Simulation summary

Q: What does RPBE give for Th at the Σ11 (113)[1-10] symmetric tilt grain boundary in fcc Ir (one solute atom per 0.86 nm²) (remark: the same calculation in r2SCAN missed its lab check)?
A: The E_seg,min (from a bulk Ir substitutional site, negative if bound) is -1.09 eV.